Calculated properties

- β-Si₃N₄(0001) surface with 6.0 OH and 6.0 NH groups per nm², N atom (in C8H25HfN4; bonded to H, 2 C and Hf; donating an H bond to O) of reacted Hf(NMe2)4 (turned into C8H25HfN4 (with H from the slab, on O)), 0.67 nm⁻² coverage: r²SCAN on r²SCAN+rVV10 geometries (remark: the surface is metastable, as it has a lower form; other products may be lower) ground-state Bader charge of N -1.22 e, Bader charge on core-ionised N, counting the hole's positive charge -1.22 e, Bader electrons gained by the adsorbate upon core-hole creation (overestimates the charge transfer) 0.08
- AlN (101̄0) face with all top aluminum sites singly occupied by NH₂ and all top nitrogen sites singly occupied by hydrogen, surface N atom (bonded to 2 H and Al, and to Al of the adsorbate; donating 2 H bonds to N; level with the adsorbate-free surface's top heavy atom) beside the adsorbed product of the step N-AlEt2* + NH3 → N-AlEt(NH2)* + C2H6 (earlier: AlEt3 monomer binds at N-H and loses Et as C2H6), 1.08 nm⁻² coverage: r²SCAN on r²SCAN+rVV10 geometries (remark: the product may have lower forms) ground-state Bader charge of N -1.75 e, Bader charge on core-ionised N, counting the hole's positive charge -1.49 e
- OH-terminated α-cristobalite SiO₂(101) bearing 4.9 single Si–OH groups per square nanometer, N atom (in a molecule with no bond to the surface; bonded to 2 C; accepting an H bond from O) of intact adsorbed imidazole, 0.61 nm⁻² coverage: r²SCAN on r²SCAN+rVV10 geometries ground-state Bader charge of N -1.31 e, Bader charge on core-ionised N, counting the hole's positive charge -1.15 e, Bader electrons gained by the adsorbate upon core-hole creation (overestimates the charge transfer) 0.11
- amorphous HfO₂ with 6.7 OH groups/nm², N atom (bonded to N, and to Hf of the surface) of intact adsorbed N2O, 0.84 nm⁻² coverage: r²SCAN on r²SCAN+rVV10 geometries (remark: one small patch, and a learned potential made the glass) ground-state Bader charge of N 0.33 e
- hexagonal gallium mononitride, vacancy–Sn complex (V_{N}–Sn_{Ga}), charge 0, atom: N with 3 Ga at 1.96 to 1.98 Å and 1 Sn at 2.17 Å, 2.2 Å from the defect: r2SCAN (remark: the vacancy's electrons may be shared out unevenly) ground-state Bader charge of N -1.59 e, shift in the QTAIM atomic charge of N from its value in the defect-free crystal 0.02 e
- ruthenium monoaluminide (Pm3̄m), interstitial N diffusion, rate-limiting transition state for 3D diffusion, N with 2 Ru and 2 Al neighbors: r2SCAN net Bader charge of nitrogen -1.53 e, QTAIM atomic basin volume of N 10.0 Å^3
- metal-insulator-metal stack of monoclinic (010) ZrO₂ with (001) TiN electrodes and an additional oxygen dose of 5.5 × 10¹⁴ atoms/cm², N atom (bonded to 5 Ti at 2.03 to 2.27 Å; 3.1 Å from the defect's centre; in the electrode's outer plane) at interstitial O (1.8 Å into the monoclinic ZrO2(010) from the electrode's outer plane) in a stack: r2SCAN (remark: one small model of the interface; includes a wider rearrangement of the stack) ground-state Bader charge of N -1.66 e
- pristine TiN(100), surface N atom (bonded to 5 Ti, and to Hf of the adsorbate; 0.1 Å above the adsorbate-free surface's top heavy atom) beside intact adsorbed HfCl4, 0.86 nm⁻² coverage: r²SCAN on r²SCAN+rVV10 geometries ground-state Bader charge of N -1.85 e, Bader charge on core-ionised N, counting the hole's positive charge -1.53 e